Computed values

| formula | symmetry | theory | remark | result |
|---|---|---|---|---|
| orthorhombic AlGeLi3O5 | Pna21 | r2SCAN meta-GGA | signs depend on the cell's orientation | electrons' part of the Pockels coefficient (r33) 0.36 pm/V; electrons' part of the Pockels coefficient (r42) -0.14 pm/V; electrons' part of the Pockels coefficient (r23) -0.15 pm/V; electrons' part of the Pockels coefficient (r51) 0.00 pm/V; electrons' part of the Pockels coefficient (r13) 0.00 pm/V |
| monoclinic BaMgO7Si2Sr | P21 | r2SCAN meta-GGA | signs depend on the cell's orientation | electrons' part of the Pockels coefficient (r43) -0.12 pm/V; electrons' part of the Pockels coefficient (r32) -0.12 pm/V; electrons' part of the Pockels coefficient (r63) 0.05 pm/V; electrons' part of the Pockels coefficient (r52) 0.05 pm/V; electrons' part of the Pockels coefficient (r41) 0.05 pm/V; electrons' part of the Pockels coefficient (r22) 0.14 pm/V |
| 4H-ZnSe | P63mc | r2SCAN meta-GGA | signs depend on the cell's orientation | electrons' part of the Pockels coefficient (r33) -2.49 pm/V; electrons' part of the Pockels coefficient (r13) 1.15 pm/V; electrons' part of the Pockels coefficient (r51) 1.14 pm/V |
| AlAsO4 | I-4 | r2SCAN meta-GGA | signs depend on the cell's orientation | electrons' part of the Pockels coefficient (r63) -0.78 pm/V; electrons' part of the Pockels coefficient (r41) -0.77 pm/V; electrons' part of the Pockels coefficient (r13) -0.29 pm/V; electrons' part of the Pockels coefficient (r51) -0.29 pm/V |
| Ca2TiO(PO4)2 | Cc | r2SCAN meta-GGA | signs depend on the cell's orientation | electrons' part of the Pockels coefficient (r33) -2.28 pm/V; electrons' part of the Pockels coefficient (r13) -0.96 pm/V; electrons' part of the Pockels coefficient (r53) -0.91 pm/V; electrons' part of the Pockels coefficient (r11) -1.40 pm/V; electrons' part of the Pockels coefficient (r31) -0.95 pm/V; electrons' part of the Pockels coefficient (r51) -0.93 pm/V |
| tetragonal AsCa2OSbSr2 | I4mm | r²SCAN and r²SCAN+rVV10 | signs depend on the cell's orientation | electrons' part of the Pockels coefficient (r13) 0.25 pm/V; electrons' part of the Pockels coefficient (r33) -0.19 pm/V; electrons' part of the Pockels coefficient (r51) 0.27 pm/V |
| cubic sodium selenoantimonate | - | r²SCAN and r²SCAN+rVV10 | signs depend on the cell's orientation | electrons' part of the Pockels coefficient (r41) -4.47 pm/V |
| cubic Au3TaTe4 | P-43m | r²SCAN and r²SCAN+rVV10 | signs depend on the cell's orientation | electrons' part of the Pockels coefficient (r41) -0.89 pm/V |